Simulation summary

At the r2SCAN meta-GGA level, Sc4FeGa12 (Im-3m) shows a bulk modulus B$_{0}$ of 92 GPa.